{"compound": "otherwise H-terminated Si(110)", "system": "band of the symmetric Si-H stretch of SiH3 bonded to Si (one mode per cell) at the reacting site after the step SiH3Cl(g) → SiH3* + Cl* (at two bonded surface atoms (bare Si and bare Si)), cell area 1.3 nm²", "method": "DFT (PBEsol)", "remark": "the product may have lower forms", "harmonic frequency [cm-1]": 2129}
{"compound": "the gas-phase ion-pair formation e⁻ + Mn(O2CH) → Mn⁺ + O2CH⁻ + e⁻", "method": "r2SCAN-D4//ωB97X-D3(BJ)", "remark": "not checked against measurements", "thermodynamic energy threshold E_thr at 0 K [eV]": 7.79}
{"compound": "α-cristobalite SiO2(101) surface with 4.9 single silanol groups per nm²", "system": "N atom (in C5H15N2Si; bonded to 2 C and Si) of the adsorbed product of the step O-H* + SiMe2(NMe2)2 → O-SiMe(NMe2)2* + CH4, surface concentration Γ = 0.61 nm⁻²", "method": "HSE06 ΔSCF on r2SCAN+rVV10 geometries", "remark": "not checked against measurements; the product may have lower forms", "N 1s photoemission peak shift on the binding-energy scale, taking N coordinated to 2 C and one Si in vapor-phase SiMe2(NMe2)2 as zero [eV]": 0.35}
{"compound": "low-density amorphous InGaZnO4 (4.75 g/cm³)", "system": "Ga atom (bonded to 5 O at 1.87 to 2.04 Å), defect-free quenched configuration #1", "method": "r2SCAN with semicore states", "remark": "such values missed their lab check; a learned potential made the glass", "⁷¹Ga NMR quadrupolar coupling parameter C_Q [MHz]": 6.7}
{"compound": "NH3 on the fluorinated (001) surface of monoclinic ZrO2 carrying 7.5 bridging F atoms per nm²", "system": "molecularly adsorbed at 0.93 per nm²", "method": "HSE06-D3//r2SCAN+rVV10", "remark": "not checked against measurements", "E_ad (negative values indicate attraction to the surface) [eV]": -1.44}
{"compound": "pseudomorphic Co on Au(111)", "method": "rev-vdW-DF2", "remark": "the same calculation in r2SCAN+rVV10 missed its lab check on wetting", "film growth energy per atom for ML 1 with unstrained bulk metal as the reference (negative sign = wetting) [eV]": 1.38, "energy per atom to add ML 2, referenced to strain-free bulk metal [eV]": 0.10, "energy per atom to add ML 3, referenced to strain-free bulk metal [eV]": 0.50, "surface energy change Δγ at 1 ML, with the film metal referenced to its bulk [J/m^2]": 2.99, "monolayer binding energy per adatom, relative to atoms in vacuum, for the first ML (> 0 if bound) [eV]": 3.79, "subsurface burial energy of the first monolayer, per atom (negative if burial is favored) [eV]": -0.66}
{"compound": "adsorbate-free m-HfO2(-111)", "system": "ligand transfer O* + PCl3 → O-PCl2* + Cl*, which hands Cl to a top Hf atom (originally bonded to 6 O), 1.31 nm² surface cell", "method": "r2SCAN+rVV10", "remark": "the ligand ends on another atom", "reaction ZPE change, ΔZPE_rxn (product minus separated reactants) [eV]": 0.03}
{"compound": "amorphous gallium zinc oxide with an atomic Ga:Zn ratio of 1:2", "system": "O atom (bonded to 3 Ga and 1 Zn at 1.88 to 2.10 Å), defect-free quenched configuration #2", "method": "r2SCAN with semicore states", "remark": "such values missed their lab check; a learned potential made the glass", "C_Q(¹⁷O) [MHz]": 2.17}
{"compound": "Sb adatom on freestanding h-BN (monolayer) with a four-atom pore, made by removing one N and its three neighbours, with each of the 6 rim atoms capped by a single H", "method": "HSE06+rVV10 on r2SCAN+rVV10 geometries", "remark": "not checked against measurements; assumes that the spin changes freely", "out-of-plane migration barrier through the layer from the landing site [eV]": 2.50}
{"compound": "CCC adsorbed on the Mo(110) surface", "method": "optB88-vdW//rev-vdW-DF2", "remark": "the same calculation in rev-vdW-DF2 missed its lab check", "formation energy relative to CH4(g) and H2(g) [eV]": 3.34}
{"compound": "H monomer on Rh(111)", "method": "transition-state theory on RPBE with PBEsol's prefactor", "remark": "the same calculation in r2SCAN+rVV10 missed its lab check on barriers; only a scale, as the barrier is under 3 kT", "site-to-site jump frequency per path along the easiest direction at 250 °C [s⁻¹]": 1.5e+12, "site-to-site jump frequency per path along the easiest direction at 400 °C [s⁻¹]": 2.5e+12}
{"compound": "amorphous Al2O3 surface with an F coverage of 7.2 nm⁻²", "system": "reaction Al* + 3 F* + HCOOH(g) → Al vacancy + AlF2(HCOO)(g) + HF(g) at a top Al atom (originally bonded to 2 O and 2 F), 1.11 nm² surface cell", "method": "ωB97M-V//r2SCAN+rVV10", "remark": "r2SCAN+rVV10 missed its lab check on which materials etch; one patch of a glass that a learned potential made; the surface is metastable, as it has a lower form", "overall reaction energy per atom removed [eV]": 2.82}